{"formula": "trigonal InSiTe3", "sg": "P-31m, No. 162", "case": "point defect Mo_Te, 1 in 18", "xc": "vdW-DF", "remark": "doubtful: the moment doesn't fit the electron count, so bands are partly filled on this k-mesh", "net spin magnetization integrated over the cell [μ_B]": 2.233, "largest on-site spin moment [μ_B]": 1.840}
{"formula": "tetragonal BW2", "sg": "I4/mcm, No. 140", "case": "point defect Fe_W, 25% Fe", "xc": "DFT (r2SCAN)", "average DOS within approximately ±0.4 eV of the Fermi level [states/eV per atom]": 0.497, "spin polarization near E_F [%]": -15.77, "net spin magnetization integrated over the cell [μ_B]": 1.899, "largest on-site spin moment [μ_B]": 2.253}
{"formula": "GaAl2P2As", "sg": "Cm", "case": "neutral P vacancy (next to 2 Al and 2 Ga), 36-atom cell, from the pure elements", "xc": "hybrid DFT (HSE06)", "remark": "doubtful: it includes the strain energy of another functional's geometry", "formation energy [eV]": 4.3}
{"formula": "hexagonal AsAu2PSr2(11-20) surface", "sg": "P-6m2, No. 187", "case": "8.8 Å film", "xc": "DFT-PBEsol", "calculated bandgap energy [eV]": 0.4}
{"formula": "hexagonal NbPdSi(10-10) surface", "sg": "P-62m, No. 189", "case": "3.7 Å film", "xc": "DFT (LDA)", "average DOS within approximately ±0.2 eV of the Fermi level [states/eV per atom]": 0.694}
{"formula": "SrCuGa2Al", "sg": "I-4m2", "case": "Ge substituting for Ga, 1 in 10", "xc": "DFT-PBEsol", "ΔE_sub [eV]": -0.3}
{"formula": "monoclinic MgO6Si2Zn(001) surface", "sg": "C2/c, No. 15", "case": "9.9 Å film", "xc": "N12", "remark": "doubtful: it includes the strain energy of another functional's geometry", "E_surf [J/m2]": 1.2}
{"formula": "monoclinic Cu2SSe3SiZn(010) surface", "sg": "Cm, No. 8", "case": "7.7 Å film", "xc": "hybrid DFT (HSE06)", "E_surf [J/m2]": 0.4}
{"formula": "cubic HfInRhRu", "sg": "F-43m, No. 216", "case": "neutral point defect Ru_Hf, 32-atom cell, from the pure elements", "xc": "DFT (LDA)", "remark": "doubtful: it includes the strain energy of another functional's geometry", "formation energy [eV]": 4.2}
{"formula": "triclinic As4In7P2Sb", "sg": "P1, No. 1", "case": "neutral point defect v_As (site 3 of 4), 42-atom cell, from the pure elements", "xc": "MACE-MPA-0 (machine-learned potential)", "formation energy [eV]": 2.0}
{"formula": "CaRhIrSn2", "sg": "P4/nmm", "case": "(100) surface, 6.6 Å film", "xc": "DFT (r2SCAN)", "E_surf [J/m2]": 1.1}
{"formula": "AuHf", "sg": "P4/nmm", "xc": "TM", "average DOS within approximately ±0.4 eV of the Fermi level [states/eV per atom]": 0.491}